AM05 run on CuSi [Immm, orthorhombic] finished: average volume per atom = 14 Å^3/atom
r2SCAN run on ordered ZrSi1.75Ge0.25 [Cm, monoclinic] finished: average distance d_avg from Si to the 8 nearest atoms = 2.720 Å, average distance d_avg from Ge to the 8 nearest atoms = 2.736 Å